Simulation summary

Cs₃K₂RbS₆ (Imm2, no. 44) was studied in DFT (PBEsol) (remark: doubtful), where its hole effective mass (harmonic mean over directions) equals 2.971 mₑ.